Simulation summary

tetragonal CdZnGe2As4 (space group No. 82) | PET-OMat-S (machine-learned potential) | bulk elastic modulus 54 GPa
orthorhombic HgZn2O3 (space group No. 43) | DFT (r2SCAN) | formation energy from the elements -1.14 eV per atom